Computed values

Q: What does DFT (r2SCAN) give for an additional Rh atom in carbon-doped oxide (SiCOH) with one methyl per Si atom (charge q = 0, average of all cells) (remark: the glass is a bond-switching model)?
A: The Bader charge of Rh at the start of migration is -0.24 e, the total spin moment at the initial state (IS) of the hop is 1 μB, the NN distance of Rh (initial state, IS, of the migration path) is 2.03 Å and the host strain energy at the start of the migration path is 4.10 eV.

Q: What does a collision-limit estimate on r²SCAN-D4//PBE0-D3(BJ) give for the gas-phase reaction [Al(OtBu)3]2 → 2 Al(OtBu)3 (remark: not checked against measurements)?
A: The log₁₀ of the upper-bound high-pressure-limit rate coefficient in s⁻¹ at 200 °C is -9.3, the log₁₀ of the upper-bound high-pressure-limit rate coefficient in s⁻¹ at 300 °C is -4.0 and the log₁₀ of the upper-bound high-pressure-limit rate coefficient in s⁻¹ at 400 °C is -0.4.